When Hf_Ga defect near the interface between amorphous HfO2 and the amorphous InGaZnO4 beneath it (a-InGaZnO4 side, 3.3 Å from interface 1, site with 4 O nearest neighbors) is calculated with TASK (remark: one site in one model; shallow levels aren't counted), the thermodynamically stable charge state for all Fermi levels in the gap of amorphous InGaZnO4 is 1 e.